Simulation summary

| compound | space group | method | result |
|---|---|---|---|
| KLaTe₂ | R3̄m | PET-OMat-S+D3(BJ) (machine-learned potential) | enthalpy of formation -1.48 eV atom⁻¹ |
| MnNb₃ | Cmmm | HSE06 | density of states within about 0.2 eV of the Fermi energy 0.653 states/eV per atom; average vF 5.668 10⁵ m/s |
| NbPd₃ | Fmmm | HSEsol | computed band gap 0.00 eV |
| CsIn4Cl5 | I4/m | PBEsol | hole conductivity effective mass (directional harmonic mean) 0.647 m_0 |